DFT results

When a Ga atom (bonded to 5 O; 3.41 Å from the defect) at an O vacancy holding two H (charge 0; as two H on metals; the missing O was bonded to 1 In, 1 Ga and 1 Zn; nearest metals Zn at 2.1 Å, In at 2.1 Å, Zn at 2.7 Å, Ga at 3.0 Å and Ga at 3.1 Å) in a-InGaZnO4 (cooling rate 3 K/ps) is calculated with LAK on r2SCAN geometries (remark: such values missed their lab check; a learned potential made the glass), the ⁷¹Ga quadrupolar coupling constant C_Q is 14.5 MHz.